Calculated properties

Crystal	Theory	Total-energy difference E − E_P6322 [meV atom⁻¹]
low cristobalite (silica)	BKS (force field)	-26.44